A Ga atom (bonded to 6 O at 1.89 to 2.16 Å) in amorphous In-Ga oxide (In:Ga = 1:5) (defect-free, quenched sample 1) was studied in LAK on r2SCAN geometries (remark: such values missed their lab check; a learned potential made the glass), where its gallium-71 quadrupolar coupling C_Q equals -5.2 MHz.
intermetallic K₂SrIn₇ [Cmcm] (r2SCAN-relaxed structure, a < b < c) was studied in PBEsol + Boltzmann transport with a constant relaxation time (remark: the same calculation in r2SCAN missed its lab check on Hall coefficients for a constant mean free path), where its 295 K ordinary Hall coeff. (low field, B along a, − for electrons, + for holes) equals -5.96 ×10⁻¹⁰ m³/C, its ordinary low-field Hall coefficient RH for B ∥ b at 295 K (negative for electrons) equals 13.7 ×10⁻¹⁰ m³/C, its low-field ordinary Hall coeff. (295 K, B ∥ c, n-type negative) equals 10.2 ×10⁻¹⁰ m³/C and its ordinary Hall coefficient R0 in the weak-field limit at 295 K, averaged over directions (negative for electron-like carriers) equals 5.98 ×10⁻¹⁰ m³/C.
Within PBE0-D3(BJ)//ωB97X-D3(BJ), the gas-phase dissociation BH(NMe3) → B(NMe3) + H (remark: not checked against measurements; a ground state's spin is unsure) is found to have a D_0 of 3.46 eV.
tetragonal (P42/nmc) ZrO2 with Al on 6.25% of the cation sites and compensating vacancies on 1.56% of the O sites (clamped to the polar phase's (111) plane at 0% biaxial strain, in its own lowest orientation, one quasi-random Zr30Al2O63 cell) was studied in DFT-r2SCAN (remark: the same calculation in r2SCAN+rVV10 missed its lab check), where its energy referenced to the polar Pca21 film equals 3.2 meV per formula unit.
Within r2SCAN-D4/SMD//B3LYP-D4, Si–O bond cleavage in SiF₃-OSi(OH)₃ (SiO₂ cluster model) by two HF molecules in aqueous solution (with 3 extra water molecules treated explicitly, 1 mol L⁻¹ preassembled etchant, via an associative pathway) (remark: this method missed its lab check) is found to have a maximum Gibbs energy rise from the reactants or any minimum to a later transition state at 25 °C of 34.0 kJ/mol and a log₁₀(k_TST/s⁻¹) per bond (25 °C, [preassociated etchant] = 1 M) of 6.8.
Within r2SCAN+rVV10, tetragonal (P42/nmc) HfO2 with La on 6.25% of the cation sites and compensating vacancies on 1.56% of the O sites (clamped to the polar phase's (111) plane at +2% biaxial strain, in its own lowest orientation, one quasi-random Hf30La2O63 cell) (remark: the tetragonal cell is distorted, and is tetragonal only on average) is found to have an average Bader charge of La of 2.16 e, an average Bader charge of Hf of 2.73 e and an average Bader charge of O of -1.37 e.
the N-terminated rock-salt TiN(111) / Al-terminated θ-CuAl2(110) junction (layers listed bottom to top, 19:7 commensurate supercell, up to 1.4% strain, close-packed directions misaligned by 10° between successive crystals) was studied in DFT-r2SCAN (remark: this method missed its lab check; an idealized interface; a layer is distorted or partly rebuilt; a lower structure may exist), where its work of adhesion per unit area for CuAl₂ atop TiN equals 2.64 J/m2.
the asymmetric 52.2° grain boundary (3 -4 0)/(2 -11 10) (Σ75) in bcc Mo was studied in RPBE (remark: not checked against measurements), where its grain boundary energy equals 1.82 J/m2.
Within DFT-HSE06, Pd2PbBi [Cmc21] (r2SCAN structure, axes b < a < c) is found to have a ρλ along the a axis at constant λ of 18.8 ×10⁻¹⁶ Ω m², a (ρ₀λ)_b, constant mean free path of 18.4 ×10⁻¹⁶ Ω m², a c-axis ρ₀λ figure of merit in the constant-mean-free-path approximation of 25.9 ×10⁻¹⁶ Ω m² and a product of bulk resistivity and electron mean free path ρ0λ (constant λ, conductivity averaged over directions) of 20.5 ×10⁻¹⁶ Ω m².
Within transition-state theory on RPBE-D3(0) on r2SCAN+rVV10 geometries, one Ne atom on free-standing graphene with a 21.8° tilt boundary of pentagons and heptagons (remark: not checked against measurements; rough, by a factor of ten or more; no tunnelling) is found to have a log10 of the permeation rate per pore in s⁻¹ from the gas at 1 bar and 25 °C of -215.8 and a log10 of the permeation rate per pore in s⁻¹ from the gas at 1 bar and 400 °C of -92.5.
Within r2SCAN+rVV10, a supported Mg_6 cluster on a graphene sheet (adsorbed without reacting with the surface) (remark: this method missed its lab check; a larger cell may hold a lower, longer shape; the flat form may be barely stable, or a saddle) is found to have an energy of the heaped or upright form less the flat-lying form of -0.51 eV.
the anatase polymorph of TiO₂ with 1 O-site vacancy and substitution of 2 Ti by Al per 16 formula units (one SQS realization, zero-stress geometry, s.g. P1, axes in the parent anatase setting with a ≤ b, fixed-cell monodomain response at 0 K) was studied in DFT (LDA) (remark: the same calculation in r2SCAN+rVV10 missed its lab check), where its directionally averaged static relative permittivity εr equals 32.7, its static dielectric tensor component εaa equals 37.2, its static dielectric constant along b equals 38.7 and its c-axis static dielectric constant equals 22.2.
the reaction SiCl2I2* → SiCl2I* + I* on Si-terminated CoSi2(111) was studied in harmonic transition-state theory on RPBE//rev-vdW-DF2 (remark: the reactant is unbound in this method, so this means little), where its base-10 logarithm of the forward reaction rate constant in s⁻¹ at 200 °C equals 7.0, its base-10 logarithm of the forward reaction rate constant in s⁻¹ at 300 °C equals 8.1 and its base-10 logarithm of the forward reaction rate constant in s⁻¹ at 400 °C equals 8.8.
An O atom (in C3H6O; bonded to C, and to Si of the surface) of reacted acetone (inserted into a surface Si-Si bond) on Cl/Si(100)-(2×1) (1 ML, one Cl per dimer atom) (at a coverage of 0.85/nm²) was studied in PBEsol ΔSCF on r2SCAN+rVV10 geometries (remark: not checked against measurements; other products may be lower), where its core-level O 1s binding-energy shift (relative to O bonded to C in gaseous acetone) equals -0.73 eV.
Within DFT-r2SCAN, substitutional N at the O site in a-InGaZnO with In:Ga:Zn = 1:1:2 (charge 0, with N bonded to Zn at 1.96 Å, In at 2.14 Å, Zn at 2.19 Å, In at 2.20 Å) (remark: a learned potential made the glass) is found to have a Bader charge on that N atom of -1.21 e.
Within ωB97M-V//ωB97X-D3(BJ), gaseous FeF2(CO)⁺ (cation of: carbonyldifluoroiron) is found to have a ground-state multiplicity of 6.
Within scalar-relativistic r2SCAN, a free pair of neutral potassium and copper atoms (lowest state identified, spin-unrestricted SCF) is found to have a net unpaired electron count at an internuclear distance of 0.2 Å of 2, a net unpaired electron count at an internuclear distance of 0.25 Å of 0.00, a net unpaired electron count at an internuclear distance of 0.3 Å of 0.00, a net unpaired electron count at an internuclear distance of 0.35 Å of 0.00, a net unpaired electron count at an internuclear distance of 0.4 Å of 2 and a net unpaired electron count at an internuclear distance of 0.45 Å of 2.
An O atom (bonded to 3 Ga and 1 Zn; 2.29 Å from the defect) at an O vacancy holding one H (charge -1; as H on metal; the missing O was bonded to 3 Ga; nearest metals Ga at 1.8 Å, Ga at 2.0 Å, Ga at 2.3 Å, In at 2.8 Å and Ga at 2.9 Å) in a-In–Ga–Zn–O with cation ratio In:Ga:Zn = 1:4:1 was studied in LAK on r2SCAN geometries (remark: such values missed their lab check; a learned potential made the glass; metals trap two of the electrons, and in HSE06 such forms are almost never as stable as charge +1; includes a lasting rearrangement of the glass), where its oxygen-17 quadrupolar coupling C_Q equals 4.12 MHz.
intermetallic Na₂HgPb [Cmcm] (crystal structure from r²SCAN, lattice constants ordered c < b < a) was studied in r2SCAN + Boltzmann transport with a constant mean free path (remark: this method missed its lab check; a component's sign depends on the scattering that is assumed; so anisotropic that a polycrystal's value can lie far from the mean), where its 295 K ordinary Hall coeff. (low field, B along a, − for electrons, + for holes) equals 13.7 ×10⁻¹⁰ m³/C, its ordinary low-field Hall coefficient RH for B ∥ b at 295 K (negative for electrons) equals 74.6 ×10⁻¹⁰ m³/C, its low-field ordinary Hall coeff. (295 K, B ∥ c, n-type negative) equals 68.0 ×10⁻¹⁰ m³/C and its ordinary Hall coefficient R0 in the weak-field limit at 295 K, averaged over directions (negative for electron-like carriers) equals 52.1 ×10⁻¹⁰ m³/C.
Ir [Fm-3m] (stretched along [210], otherwise unconstrained) was studied in DFT-r2SCAN (remark: past the first instability in r2SCAN), where its relative change in volume ΔV/V0 under 8.8% tensile strain equals 4.2 %, its relative change in volume ΔV/V0 under 10% tensile strain equals 4.6 %, its relative change in volume ΔV/V0 under 11.2% tensile strain equals 4.9 % and its relative change in volume ΔV/V0 under 12.5% tensile strain equals 5.1 %.
Within r2SCAN+rVV10, SiMe3(OEt) adsorbed on bare Co(0001) (non-dissociative adsorption, θ = 0.68 nm⁻²) is found to have a net charge of the adsorbed species by Bader partitioning of -0.05 e, an adsorbate-induced work function change of -0.98 eV and an absolute Hirshfeld spin moment of the adsorbate of 0.06 μ_B.
Within r2SCAN+rVV10, the Wulff shape of rutile (P42/mnm) TiO2 (bare, built from the faces (001), (100), (101), (110)) (remark: not checked against measurements) is found to have an area share of the (110) faces of 62 %, an area share of the (101) faces of 32 %, an area share of the (100) faces of 6 % and an area share of the (001) faces of 0.0 %.
Within r2SCAN+rVV10, oxygen-deficient ferroelectric o-phase Hf₀.₇₅Zr₀.₂₅O₂ (Pca2_1), uncompensated, O-site vacancy fraction 3.12% (zero stress, single Hf₂₄Zr₈O₆₂ SQS, single domain, axis 1 ∥ long axis, axis 3 ∥ P (fluorite reference)) (remark: not checked against measurements) is found to have an e33 of -1.80 C m⁻², an e31 of -1.47 C m⁻², an e32 of -1.52 C m⁻², an e15 of -0.21 C m⁻² and an e24 of 0.64 C m⁻².
WSi₂ (tungsten silicide) [I4/mmm] (C11b phase, under uniaxial tensile stress along [110]) was studied in DFT-PBEsol, where its true tensile stress at 1% strain equals 4.59 GPa, its true tensile stress at 2.5% strain equals 10.9 GPa, its true tensile stress at 5% strain equals 19.8 GPa, its true tensile stress at 7.5% strain equals 27.0 GPa and its true tensile stress at 10% strain equals 32.5 GPa.
An O atom (bonded to 1 In, 1 Ga and 1 Zn; 3.24 Å from the defect) at interstitial H (charge -1; as a hydroxyl; nearest metals Ga at 2.4 Å, Ga at 2.5 Å, Zn at 2.5 Å, Zn at 2.7 Å and In at 2.9 Å) in amorphous InGaZnO4 of low density (5.53 g/cm³) was studied in LAK on r2SCAN geometries (remark: such values missed their lab check; a learned potential made the glass; metals trap two of the electrons, and in HSE06 such forms are almost never as stable as charge +1; includes a lasting rearrangement of the glass), where its oxygen-17 quadrupolar coupling C_Q equals 4.59 MHz.
the reaction cyclo[CH(Si)CHCHCHCH]* → (Cp)* + Si* on Si-terminated PtSi(011) (axes b < a < c) was studied in rev-vdW-DF2, where its stretched Si-C bond length in the TS geometry (bond breaking) equals 2.34 Å, its magnitude of the TS imaginary frequency with the slab atoms held fixed equals 100 1/cm, its q_Bader(ads) at the TS equals 0.14 e and its zero-point energy contribution to the forward activation barrier equals -0.03 eV.
Within HSE06 (relaxed in HSE06), H_i in a-In-Ga-Zn-O (In:Ga:Zn = 2:1:2) (averaged over samples) (remark: a learned potential made the glass; not checked against measurements; the RPA puts such levels lower in energy; some of its traps are shallow in r2SCAN, and may ionise in a larger cell) is found to have a (+1/-1) charge transition level below the conduction band minimum, between the most stable site of each charge state of -0.71 eV.
a free pair of neutral phosphorus and xenon atoms (lowest state found, E(AB) − E(A) − E(B)) was studied in scalar-relativistic Hartree-Fock (remark: not checked against measurements), where its pair potential V(r) at r = 1.2 Å equals 80.64 eV, its pair potential V(r) at r = 1.3 Å equals 56.83 eV, its pair potential V(r) at r = 1.4 Å equals 39.81 eV, its pair potential V(r) at r = 1.5 Å equals 27.84 eV, its pair potential V(r) at r = 1.6 Å equals 19.56 eV and its pair potential V(r) at r = 1.8 Å equals 10.03 eV.
An Au atom occupying a Ga lattice site in GaAs (gallium arsenide) (each chemical potential set to the energy per atom of the pure element) was studied in rev-vdW-DF2 with HSE06 band edges (remark: not checked against measurements), where its formation energy ΔEf with the Fermi level at the center of the bandgap equals 1.94 eV and its most stable charge state with the Fermi level at midgap equals -1 e.
Within LC-ωPBE-D3(BJ)/SMD//B3LYP-D4, the aqueous reaction CH3C(O)OOH + SiH(GeH3)(SiH3)2 → CH3COOH + Si(OH)(GeH3)(SiH3)2 (undissociated molecules at 1 mol/L in pure water, no explicit solvent) (remark: checked against only a few measurements) is found to have a G(products) − G(reactants) at 25 °C of -397.9 kJ/mol.
Within r2SCAN+rVV10, the reaction 2 P (top layer) → P2(g) + a dimer vacancy (desorption of a group V dimer) at the two atoms of one dimer (bare P and bare P) on clean Si(001)-2×1, strained by −3.0% in its plane, with its top layer of P (2.22 nm² cell) (remark: not checked against measurements; for the first to leave a perfect terrace) is found to have a ΔE to the non-interacting products (reaction energy) of 6.30 eV.
Within r2SCAN+rVV10, an m-Hf₀.₅Zr₀.₅O₂ (110) slab in vacuum (P21/c, 8 cation layers) (Hf/Zr alternating plane by plane, 2×1 in-plane cell, unpassivated) (remark: not checked against measurements) is found to have a ⟨M–O⟩ bond length of 2-coordinated O at the lower-vacuum-level termination of 1.99 Å, an average Bader charge of O bonded to 2 cations at the surface with the lower vacuum level of -1.24 e, a ⟨M–O⟩ bond length of 3-coordinated O at the lower-vacuum-level termination of 2.11 Å and an average Bader charge of O bonded to 3 cations at the surface with the lower vacuum level of -1.31 e.